formula; case; theory; remark; deformation energy of the surface [eV]; deformation energy of the adsorbate [eV]; interaction energy of the deformed adsorbate and surface [eV]; nonlocal dispersion term of the adsorption energy [eV]; zero-point energy change on adsorption [eV]; highest harmonic wavenumber of the adsorbate [cm-1]
ClF3 adsorbed on α-cristobalite SiO2(101) with 4.9 Si-CH3 per nm²; coverage 0.61 per nm², intact; r2SCAN+rVV10; at best metastable, as a reacted form is lower in r2SCAN+rVV10; 0.07; 0.02; -0.56; -0.24; 0.02; 699